Simulation summary

the first intermediate in the aqueous cleavage of the Si-Si bond of SiH-Si at a corner of a ten-atom cage cut from silicon and capped with H, as on a (111) face (a cluster model of silicon) by OH⁻ with N(CH3)4⁺ (3 further explicit waters, etchant at 1 mol/L, its parts already together, associative path; at this point: adduct) was studied in ωB97M-V/SMD//B3LYP-D4, where its Si-Si Wiberg bond order (bond to the leaving group) equals 0.97, its intrinsic atomic orbital charge on the central Si equals 0.52 e, its intrinsic atomic orbital charge on the leaving Si equals 0.20 e and its Si-O Wiberg bond order (new bond) equals 0.49. Within ωB97M-V/SMD//B3LYP-D4, the first transition state in the aqueous cleavage of the Si-Si bond of SiH3-SiH3 (a cluster model of silicon) by water (6 further explicit waters, in pure water, associative path; at this point: Si-O forms and 2 H transfers) is found to have a Si-Si Wiberg bond order (bond to the leaving group) of 0.99, an intrinsic atomic orbital charge on the central Si of 0.46 e, an intrinsic atomic orbital charge on the leaving Si of 0.36 e and a Si-O Wiberg bond order (forming bond) of 0.20. Within ωB97M-V/SMD//B3LYP-D4, the first transition state in the aqueous oxidation of the Si-Si bond of SiH2-Si on an edge of a ten-atom cage cut from silicon and capped with H, as on a (100) face (a cluster model of silicon) by H2O2 with F⁻ (3 further explicit waters, etchant at 1 mol/L, its parts already together, multistep oxidation; at this point: Si-O forms and 2 H transfers) is found to have a Si-Si Wiberg bond order (bond to the leaving group) of 0.85, an intrinsic atomic orbital charge on the central Si of 0.41 e, an intrinsic atomic orbital charge on the leaving Si of -0.05 e and a Si-O Wiberg bond order (forming bond) of 0.21. Within ωB97M-V/SMD//B3LYP-D4, the second transition state in the aqueous cleavage of the Si-Si bond of Si(OH)3-SiH2CH3 (a cluster model of carbon-doped silicon) by HF (3 further explicit waters, etchant at 1 mol/L, associative path; at this point: Si-Si breaks and 3 H transfers) is found to have a Si-Si Wiberg bond order (bond to the leaving group) of 0.14, an intrinsic atomic orbital charge on the central Si of 1.95 e and an intrinsic atomic orbital charge on the leaving Si of -0.02 e. Within ωB97M-V/SMD//B3LYP-D4, the transition state in the aqueous oxidation of the Si-Si bond of Si(SiH3)(OH)2-SiH3 (a cluster model of silicon) by H2O2 (no further explicit waters, etchant at 1 mol/L, one-step oxidation; at this point: 2 Si-O bonds form, Si-Si breaks, O-O breaks and H transfer) (remark: probably too high, as this functional overestimates saddles with a long O-O bond) is found to have a Si-Si Wiberg bond order (bond to the leaving group) of 0.65, an intrinsic atomic orbital charge on the central Si of 1.22 e, an intrinsic atomic orbital charge on the leaving Si of 0.34 e and a Si-O Wiberg bond order (forming bond) of 0.35. the first intermediate in the aqueous cleavage of the Si-Si bond of Si(OH)3-Si(SiH3)2GeH3 (a cluster model of SiGe) by OH⁻ (3 further explicit waters, etchant at 1 mol/L, associative path; at this point: adduct) was studied in ωB97M-V/SMD//B3LYP-D4, where its Si-Si Wiberg bond order (bond to the leaving group) equals 0.78, its intrinsic atomic orbital charge on the central Si equals 1.60 e and its intrinsic atomic orbital charge on the leaving Si equals -0.25 e. Within ωB97M-V/SMD//B3LYP-D4, the first transition state in the aqueous oxidation of the Si-Si bond of SiH2-SiH2 in the ring SiH2(SiH2)4 (a cluster model of amorphous silicon) by H2O2 (3 further explicit waters, etchant at 1 mol/L, multistep oxidation; at this point: Si-O forms and 2 H transfers) is found to have a Si-Si Wiberg bond order (bond to the leaving group) of 0.95, an intrinsic atomic orbital charge on the central Si of 0.34 e, an intrinsic atomic orbital charge on the leaving Si of 0.19 e and a Si-O Wiberg bond order (forming bond) of 0.23. Within ωB97M-V/SMD//B3LYP-D4, the first intermediate in the aqueous cleavage of the Si-Si bond of SiH(OH)-SiH2 in the ring SiH(OH)(SiH2)5 (a cluster model of amorphous silicon) by OH⁻ (3 further explicit waters, etchant at 1 mol/L, associative path; at this point: adduct) is found to have a Si-Si Wiberg bond order (bond to the leaving group) of 0.90, an intrinsic atomic orbital charge on the central Si of 0.95 e and an intrinsic atomic orbital charge on the leaving Si of 0.11 e. Within ωB97M-V/SMD//B3LYP-D4, the first transition state in the aqueous oxidation of the Si-Si bond of SiH2-SiH2 in the ring SiH2(SiH2)4 (a cluster model of amorphous silicon) by peracetic acid (3 further explicit waters, etchant at 1 mol/L, multistep oxidation; at this point: Si-O forms and 3 H transfers) is found to have a Si-Si Wiberg bond order (bond to the leaving group) of 0.94, an intrinsic atomic orbital charge on the central Si of 0.45 e, an intrinsic atomic orbital charge on the leaving Si of 0.16 e and a Si-O Wiberg bond order (forming bond) of 0.29. the first transition state in the aqueous cleavage of the Si-Si bond of SiF3-Si(SiH3)(GeH3)2 (a cluster model of SiGe) by water (3 further explicit waters, in pure water, associative path; at this point: Si-O forms and H transfer) was studied in ωB97M-V/SMD//B3LYP-D4, where its Si-Si Wiberg bond order (bond to the leaving group) equals 0.88, its intrinsic atomic orbital charge on the central Si equals 1.70 e, its intrinsic atomic orbital charge on the leaving Si equals -0.19 e and its Si-O Wiberg bond order (forming bond) equals 0.25. Within ωB97M-V/SMD//B3LYP-D4, the first intermediate in the aqueous oxidation of the Si-Si bond of Si(OH)3-SiH2PH2 (a cluster model of phosphorus-doped silicon) by H2O2 (3 further explicit waters, etchant at 1 mol/L, multistep oxidation; at this point: adduct) is found to have a Si-Si Wiberg bond order (bond to the leaving group) of 0.82, an intrinsic atomic orbital charge on the central Si of 1.52 e and an intrinsic atomic orbital charge on the leaving Si of 0.27 e. Within ωB97M-V/SMD//B3LYP-D4, the intermediate in the aqueous cleavage of the Si-Si bond of SiH(SiH3)(OH)-SiH3 (a cluster model of silicon) by HF2⁻ with NH4⁺ (3 further explicit waters, etchant at 1 mol/L, its parts already together, associative path; at this point: adduct) is found to have a Si-Si Wiberg bond order (bond to the leaving group) of 0.96, an intrinsic atomic orbital charge on the central Si of 0.72 e, an intrinsic atomic orbital charge on the leaving Si of 0.34 e and a Si-F Wiberg bond order (new bond) of 0.36. Within ωB97M-V/SMD//B3LYP-D4, intermediate 2 of the HF₂⁻-induced Si-Si bond cleavage of Si(SiH₃)F₂-SiH₃, a cluster model of silicon, in water (4 further explicit waters, etchant at 1 mol/L, associative path; at this point: adduct) is found to have a Si-Si Wiberg bond order (bond to the leaving group) of 0.80, an intrinsic atomic orbital charge on the central Si of 1.37 e and an intrinsic atomic orbital charge on the leaving Si of 0.18 e. Within ωB97M-V/SMD//B3LYP-D4, the second transition state in the aqueous oxidation of the Si-Si bond of Si(OH)3-Si(SiH3)(GeH3)2 (a cluster model of SiGe) by HO2⁻ (3 further explicit waters, etchant at 1 mol/L, multistep oxidation; at this point: Si-O forms, Si-Si breaks, O-O breaks and H transfer) is found to have a Si-Si Wiberg bond order (bond to the leaving group) of 0.58, an intrinsic atomic orbital charge on the central Si of 1.66 e and an intrinsic atomic orbital charge on the leaving Si of -0.13 e. Within ωB97M-V/SMD//B3LYP-D4, the second intermediate in the aqueous cleavage of the Si-Si bond of Si(SiH3)3-SiH3 (a cluster model of silicon) by water (helped by NH3) (3 further explicit waters, etchant at 1 mol/L, associative path; at this point: with the bond broken and a new group on the center) is found to have a Si-Si Wiberg bond order (bond to the leaving group) of 0.03, an intrinsic atomic orbital charge on the central Si of 0.48 e, an intrinsic atomic orbital charge on the leaving Si of -0.18 e and a Si-O Wiberg bond order (new bond) of 0.74. the first transition state in the aqueous oxidation of the Si-Si bond of Si(OH)3-SiH(SiH3)2 (a cluster model of silicon) by peracetic acid (3 further explicit waters, etchant at 1 mol/L, multistep oxidation; at this point: Si-O forms and H transfer) was studied in ωB97M-V/SMD//B3LYP-D4, where its Si-Si Wiberg bond order (bond to the leaving group) equals 0.87, its intrinsic atomic orbital charge on the central Si equals 1.53 e, its intrinsic atomic orbital charge on the leaving Si equals -0.06 e and its Si-O Wiberg bond order (forming bond) equals 0.26. Within ωB97M-V/SMD//B3LYP-D4, the first intermediate in the aqueous cleavage of the Si-Si bond of SiH3-SiH3 (a cluster model of silicon) by OH⁻ (1 further explicit water, etchant at 1 mol/L, associative path; at this point: adduct) is found to have a Si-Si Wiberg bond order (bond to the leaving group) of 0.95, an intrinsic atomic orbital charge on the central Si of 0.57 e, an intrinsic atomic orbital charge on the leaving Si of 0.29 e and a Si-O Wiberg bond order (new bond) of 0.39. Within ωB97M-V/SMD//B3LYP-D4, the first saddle point on the aqueous pathway for Si-Si bond cleavage in SiH₂(SiH₃)-SiH₃ (Si cluster model) by OH⁻ (2 further explicit waters, etchant at 1 mol/L, associative path; at this point: Si-O forms) is found to have a Si-Si Wiberg bond order (bond to the leaving group) of 0.99, an intrinsic atomic orbital charge on the central Si of 0.30 e, an intrinsic atomic orbital charge on the leaving Si of 0.38 e and a Si-O Wiberg bond order (forming bond) of 0.17. Within ωB97M-V/SMD//B3LYP-D4, the intermediate in the aqueous oxidation of the Si-Si bond of SiH(OH)2-SiH3 (a cluster model of silicon) by H2O2 with F⁻ (3 further explicit waters, etchant at 1 mol/L, its parts already together, multistep oxidation; at this point: adduct) is found to have a Si-Si Wiberg bond order (bond to the leaving group) of 0.89, an intrinsic atomic orbital charge on the central Si of 1.24 e and an intrinsic atomic orbital charge on the leaving Si of 0.26 e. Within ωB97M-V/SMD//B3LYP-D4, the second TS in the oxidation of the Si-Si linkage of the Si(SiH₃)(OH)₂-SiH₃ Si cluster by H₂O₂ in aqueous solution (4 further explicit waters, etchant at 1 mol/L, multistep oxidation; at this point: Si-O forms, Si-Si breaks, O-O breaks and H transfer) is found to have a Si-Si Wiberg bond order (bond to the leaving group) of 0.70, an intrinsic atomic orbital charge on the central Si of 1.25 e and an intrinsic atomic orbital charge on the leaving Si of 0.28 e. the third transition state in the aqueous cleavage of the Si-Si bond of SiH3-SiH3 (a cluster model of silicon) by HF2⁻ (4 further explicit waters, etchant at 1 mol/L, associative path; at this point: 2 H transfers) was studied in ωB97M-V/SMD//B3LYP-D4, where its Si-Si Wiberg bond order (bond to the leaving group) equals 0.05, its intrinsic atomic orbital charge on the central Si equals 1.05 e and its intrinsic atomic orbital charge on the leaving Si equals -0.08 e. the first transition state in the aqueous oxidation of the Si-Si bond of SiF3-Si(GeH3)3 (a cluster model of SiGe) by peracetic acid (3 further explicit waters, etchant at 1 mol/L, multistep oxidation; at this point: Si-O forms and H transfer) was studied in ωB97M-V/SMD//B3LYP-D4, where its Si-Si Wiberg bond order (bond to the leaving group) equals 0.90, its intrinsic atomic orbital charge on the central Si equals 1.67 e, its intrinsic atomic orbital charge on the leaving Si equals -0.14 e and its Si-O Wiberg bond order (forming bond) equals 0.28. Within ωB97M-V/SMD//B3LYP-D4, the third transition state in the aqueous oxidation of the Si-Si bond of SiHF-Si on an edge of a ten-atom cage cut from silicon and capped with H, as on a (100) face (a cluster model of silicon) by H2O2 with F⁻ (3 further explicit waters, etchant at 1 mol/L, its parts already together, multistep oxidation; at this point: 2 Si-O bonds form, Si-Si breaks and O-O breaks) is found to have a Si-Si Wiberg bond order (bond to the leaving group) of 0.65, an intrinsic atomic orbital charge on the central Si of 0.94 e, an intrinsic atomic orbital charge on the leaving Si of 0.04 e and a Si-O Wiberg bond order (forming bond) of 0.06.